* ZrMoO4 (Cmmm), neutral Zr vacancy, 24-atom cell, from the pure elements: PBEsol formation energy 5.91 eV
* Sr3LaPd4 (P4/mmm), neutral strontium vacancy (V(Sr)) (8-fold site), 32-atom cell, from the pure elements: r²SCAN formation energy 2.29 eV
* TiNiSb (F-43m): HSE06 DOS within ~0.4 eV of EF 0.640 states/eV per atom
* ScFeRuCP (Cmc21): LDA DOS within ~0.4 eV of EF 0.512 states/eV per atom
* In7AlP2Sb6 (Pm), selenium atom occupying a phosphorus lattice site (Se(P)) (next to 4 In), 1 in 4: LDA (remark: doubtful: it includes the strain energy of another functional's geometry) substitution energy -0.30 eV
* CdHg3ZnSe5 (Imm2): r²SCAN E_form -0.46 eV atom⁻¹
* Y3Ru2Au (P4/mmm), (110) slab, 9.6 Å film: HSE06 electron work function 3.45 eV
* MnAl12 (Im-3), Nb substituting for Mn, 1 in 4: PBEsol DOS within ~0.4 eV of EF 0.338 states/eV per atom
* Cu2CdSiS4 (I-42m): SCAN+rVV10 electron effective mass m* 0.21 m_0
* InAl4Te7 (Pmn21), lead atom occupying an aluminum lattice site (Pb(Al)) (site 2 of 2), 1 in 16: r²SCAN computed widest gap in the density of states around EF 0.592 eV, computed E_LUMO − E_HOMO 0.000 eV
* SrIrZn2 (R-3m), (11-20) slab, 10.7 Å film: LDA (remark: doubtful: it includes the strain energy of another functional's geometry) surface formation energy 1.27 J/m^2
* ZrTiMo2Si4 (Pmm2), Ta substituting for Zr, 1 in 4: r²SCAN substitution energy 0.12 eV
* Hf5Ti3C8 (C2/m): PBEsol DOS within ~0.4 eV of EF 0.254 states/eV per atom
* TaCrP (P-62m): PBEsol stiffness matrix element C13 219.2 GPa, stiffness matrix element C33 338.1 GPa, stiffness matrix element C44 168.5 GPa, max. atomic spin moment ms 0.169 Bohr magnetons, Poisson's ratio from the Hill-averaged bulk and shear moduli 0.298, longitudinal wave speed cL in a polycrystal 6.186 km/s
* AgZnPS4 (I-4): RPA@r2SCAN (remark: doubtful: it includes the strain energy of another functional's geometry) E_form -0.54 eV atom⁻¹
* β-WB (Cmcm), aluminum atom occupying a boron lattice site (Al(B)), 1 in 14: SOGGA substitution energy 3.19 eV